First-principles data

Formula & Symmetry & Functional & Total magnetic moment per atom [Bohr magnetons per atom] \\
\hline
CoVK2As2 & P-4m2, no. 115 & DFT-r2SCAN & 0.11 \\
Ti3SrBa2O9 & Cmc21, no. 36 & DFT-r2SCAN & 0.00 \\
HgBa & Pm-3m, no. 221 & DFT-r2SCAN & 0.00 \\
MoS2 & R3m, no. 160 & DFT-PBE & 0.00 \\
LuNaO2 & R-3m, no. 166 & DFT-PBE & 0.00 \\
Au3PdSb2 & R-3m, no. 166 & DFT-r2SCAN & 0.00 \\
MgKP & P4/nmm, no. 129 & HSEsol & 0.00 \\
TlRbF2 & R-3m, no. 166 & DFT-r2SCAN & 0.00 \\